Computed values

ZrSSe in P3m1; rev-vdW-DF2; volume: 23.8 Å³/atom